Within r²SCAN+rVV10//rev-vdW-DF2, CCCHO(ads) → CHCC(ads) + O(ads) on the Rh(100) surface (remark: the same calculation in rev-vdW-DF2 missed its lab check) is found to have a forward activation barrier from the adsorbed reactant of 1.38 eV.
Within RPBE//rev-vdW-DF2, CH₃OH* → CH₂OH* + H* on Ru(10-15) precovered with 2.2 tmm nm⁻² (1.35 nm² cell, tmm: trimethylenemethane) (remark: the layer rearranges into a lower form than its reference; the layer has a lower arrangement that the search missed; the barrier may be far too high, as the path may not begin at the reactant's lowest pose; counts from the reactant's rearranged layer; the top may be too high, as its layer is in a higher form than the reactant's; the search may have missed a lower arrangement of the layer) is found to have a forward activation barrier from the adsorbed reactant of 0.59 eV and a reverse activation barrier from the separately adsorbed products of 0.71 eV.
the reaction NH3* → NH2* + H* on Ir(211) precovered with 1.6 (MeCp) per nm² (1.82 nm² cell) was studied in optB88-vdW//rev-vdW-DF2 (remark: the same calculation in rev-vdW-DF2 missed its lab check on clean surfaces' barriers), where its forward activation barrier from the adsorbed reactant equals 0.96 eV and its reverse activation barrier from the separately adsorbed products equals 1.62 eV.